ωB97M-V//PBE0-D3(BJ) gives the gas-phase reaction SiF(CH3)3 → Si(CH2)(CH3)2 + HF (remark: this method missed its lab check on main-group barriers; the saddle lies below the separated products) a transition-state enthalpy relative to reactants at 298 K, one step of 336.2 kJ/mol.
ωB97M-V//PBE0-D3(BJ) predicts that the gas-phase reaction B(vinyl)Cl2 → BHCl2 + C2H2 (remark: not checked against measurements) has a HTS − H_reactants at 298 K, single step of 245.1 kJ/mol, a single-step Gibbs free energy barrier at 298 K and 1 bar of 247 kJ/mol, a single-step Gibbs free energy barrier at 500 K and 1 bar of 247 kJ/mol and a single-step Gibbs free energy barrier at 700 K and 1 bar of 247 kJ/mol.
PBE0-D3(BJ)//ωB97X-D3(BJ) predicts that the gas-phase protolysis Ni(CH2CHCH2)Cp + HCOOH → Ni(HCOO)Cp + CH3CHCH2 (remark: the same calculation in ωB97M-V missed its lab check on activation energies; spin-contaminated; part of the path wasn't followed, so the barrier may be higher) has a H(TS) − H(separated reactants) at 298 K on the singlet (S = 0) surface of 42.2 kJ/mol.
PBE0-D3(BJ) predicts that the gas-phase reaction ZnH2 + H2S → ZnH(SH) + H2 (remark: not checked against measurements; the barrier from the reactants' complex may be much higher) has an enthalpy of activation, ΔH‡, at T = 298 K for a single step, with separated reactants as the zero of enthalpy of 45.1 kJ/mol and a single-step activation entropy from isolated reactants at T = 298 K, p = 1 bar of -113 J/(mol K).